Computed values

[PBEsol] orthorhombic LaMgZn2 in Amm2, orthorhombic: Poisson's ratio (Hill average) = 0.345, longitudinal speed of sound in a polycrystal = 3.428 km/s, transverse speed of sound in a polycrystal = 1.668 km/s, elastic Debye temperature = 197.5 K
[PBEsol] cubic Al2MnV in F-43m, cubic: Poisson's ratio (Hill average) = 0.343, longitudinal speed of sound in a polycrystal = 7.051 km/s, transverse speed of sound in a polycrystal = 3.446 km/s, elastic Debye temperature = 495.3 K
[PBEsol] LaAuSn in F-43m: Poisson's ratio (Hill average) = 0.321, longitudinal speed of sound in a polycrystal = 3.631 km/s, transverse speed of sound in a polycrystal = 1.864 km/s, elastic Debye temperature = 206.6 K
[PBEsol] ScNbB2 in Amm2: Poisson's ratio (Hill average) = 0.171, longitudinal speed of sound in a polycrystal = 8.446 km/s, transverse speed of sound in a polycrystal = 5.322 km/s, elastic Debye temperature = 762.8 K
[PBEsol] cubic Al4ScTa in F-43m, cubic: Poisson's ratio (Hill average) = 0.186, longitudinal speed of sound in a polycrystal = 6.723 km/s, transverse speed of sound in a polycrystal = 4.175 km/s, elastic Debye temperature = 539.4 K
[MACE-MPA-0 (machine-learned potential)] cubic AlC2GaY6 in Fm-3m, cubic: Poisson's ratio (Hill average) = 0.200, longitudinal speed of sound in a polycrystal = 5.897 km/s, transverse speed of sound in a polycrystal = 3.610 km/s, elastic Debye temperature = 418.0 K
[LDA] cubic AlBaF6 in Fm-3m, cubic: Poisson's ratio (Hill average) = 0.368
[PBEsol] orthorhombic CdMg2Ru in Imm2, orthorhombic: Poisson's ratio (Hill average) = 0.318, longitudinal speed of sound in a polycrystal = 4.630 km/s, transverse speed of sound in a polycrystal = 2.392 km/s, elastic Debye temperature = 310.5 K
[LDA] cubic AuBiCaSr in F-43m, cubic: Poisson's ratio (Hill average) = 0.302, longitudinal speed of sound in a polycrystal = 3.100 km/s, transverse speed of sound in a polycrystal = 1.651 km/s, elastic Debye temperature = 183.0 K
[PBEsol] orthorhombic CuInPt2 in Cmmm, orthorhombic: Poisson's ratio (Hill average) = 0.351, longitudinal speed of sound in a polycrystal = 4.253 km/s, transverse speed of sound in a polycrystal = 2.040 km/s, elastic Debye temperature = 275.2 K
[PBEsol] Na2LiVS2Se2 in P2 (remark: doubtful: two programs disagree under PBEsol): Poisson's ratio (Hill average) = 0.334, transverse speed of sound in a polycrystal = 1.348 km/s, elastic Debye temperature = 136.8 K
[N12] cubic barium fluorosilicate in Fm-3m, cubic: Poisson's ratio (Hill average) = 0.338
[PBEsol] orthorhombic NiRuTaZn in Pmmm, orthorhombic: Poisson's ratio (Hill average) = 0.349, longitudinal speed of sound in a polycrystal = 5.120 km/s, transverse speed of sound in a polycrystal = 2.468 km/s, elastic Debye temperature = 346.5 K
[HSE06] cubic BaKO6V2 in Fm-3m, cubic: Poisson's ratio (Hill average) = 0.232, longitudinal speed of sound in a polycrystal = 8.309 km/s, transverse speed of sound in a polycrystal = 4.907 km/s, elastic Debye temperature = 721.8 K
[PBEsol] cubic KPSr in F-43m, cubic: Poisson's ratio (Hill average) = 0.288, longitudinal speed of sound in a polycrystal = 4.292 km/s, transverse speed of sound in a polycrystal = 2.341 km/s, elastic Debye temperature = 243.2 K
[LDA] Ca3AlN in Pm-3m: Poisson's ratio (Hill average) = 0.216, longitudinal speed of sound in a polycrystal = 6.703 km/s, transverse speed of sound in a polycrystal = 4.035 km/s, elastic Debye temperature = 471.4 K
[HISS] cubic Cu2Na in Fd-3m, cubic: Poisson's ratio (Hill average) = 0.268, longitudinal speed of sound in a polycrystal = 4.230 km/s, transverse speed of sound in a polycrystal = 2.380 km/s, elastic Debye temperature = 311.7 K
[PBEsol] double perovskite Ba2NbO6Sc: Poisson's ratio (Hill average) = 0.245, longitudinal speed of sound in a polycrystal = 6.905 km/s, transverse speed of sound in a polycrystal = 4.014 km/s, elastic Debye temperature = 553.0 K
[PBEsol] cubic Ir4N in Pm-3m, cubic: Poisson's ratio (Hill average) = 0.396, longitudinal speed of sound in a polycrystal = 4.686 km/s, transverse speed of sound in a polycrystal = 1.948 km/s, elastic Debye temperature = 278.9 K
[PBEsol] hexagonal GeTiV in P-62m, hexagonal: Poisson's ratio (Hill average) = 0.318, longitudinal speed of sound in a polycrystal = 6.261 km/s, transverse speed of sound in a polycrystal = 3.233 km/s, elastic Debye temperature = 439.8 K
[PBEsol] LiTiPtAl in F-43m: Poisson's ratio (Hill average) = 0.247, longitudinal speed of sound in a polycrystal = 5.704 km/s, transverse speed of sound in a polycrystal = 3.305 km/s, elastic Debye temperature = 452.6 K
[PBEsol] cubic IrPd7 in Fm-3m, cubic: Poisson's ratio (Hill average) = 0.359, longitudinal speed of sound in a polycrystal = 4.881 km/s, transverse speed of sound in a polycrystal = 2.289 km/s, elastic Debye temperature = 315.1 K
[HSE06] cubic Cu7Rh in Fm-3m, cubic: Poisson's ratio (Hill average) = 0.353, longitudinal speed of sound in a polycrystal = 4.732 km/s, transverse speed of sound in a polycrystal = 2.257 km/s, elastic Debye temperature = 328.1 K
[PBEsol] orthorhombic AuCuInPd in Pmmm, orthorhombic: Poisson's ratio (Hill average) = 0.375, longitudinal speed of sound in a polycrystal = 4.050 km/s, transverse speed of sound in a polycrystal = 1.810 km/s, elastic Debye temperature = 242.9 K
[PBEsol] CsCl-type cesium iodide: Poisson's ratio (Hill average) = 0.243, longitudinal speed of sound in a polycrystal = 2.226 km/s, transverse speed of sound in a polycrystal = 1.297 km/s, elastic Debye temperature = 119.5 K; vs measured: Poisson's ratio = 0.26 (CsCl type), longitudinal speed of sound = 2.225 km/s (CsCl type, 286 K, Hill average from single-crystal constants, ultrasonic pulse), transverse speed of sound = 1.267 km/s (CsCl structure, polycrystal, derived from elastic constants and density, VRH average), Debye temperature = 127 K (CsCl type, 298 K)
[PBEsol] LiZrRhGe in F-43m: Poisson's ratio (Hill average) = 0.293, longitudinal speed of sound in a polycrystal = 5.623 km/s, transverse speed of sound in a polycrystal = 3.041 km/s, elastic Debye temperature = 411.9 K
[PBEsol] NbRuP in F-43m: Poisson's ratio (Hill average) = 0.347, longitudinal speed of sound in a polycrystal = 6.407 km/s, transverse speed of sound in a polycrystal = 3.098 km/s, elastic Debye temperature = 410.1 K
[LDA] cubic HfO3Ra in Pm-3m, cubic: Poisson's ratio (Hill average) = 0.243, longitudinal speed of sound in a polycrystal = 5.663 km/s, transverse speed of sound in a polycrystal = 3.298 km/s, elastic Debye temperature = 448.2 K
[r²SCAN] cubic Ba2O6SeSr in Fm-3m, cubic: Poisson's ratio (Hill average) = 0.282, longitudinal speed of sound in a polycrystal = 5.709 km/s, transverse speed of sound in a polycrystal = 3.144 km/s, elastic Debye temperature = 425.4 K
[rVV10] cubic AlCdIrTi in F-43m, cubic: Poisson's ratio (Hill average) = 0.415
[PBEsol] PdAuNiIn in Pmmm: Poisson's ratio (Hill average) = 0.331, longitudinal speed of sound in a polycrystal = 4.425 km/s, transverse speed of sound in a polycrystal = 2.226 km/s, elastic Debye temperature = 299.6 K
[LDA] cubic InMg3N in Pm-3m, cubic: Poisson's ratio (Hill average) = 0.230, longitudinal speed of sound in a polycrystal = 6.000 km/s, transverse speed of sound in a polycrystal = 3.552 km/s, elastic Debye temperature = 462.6 K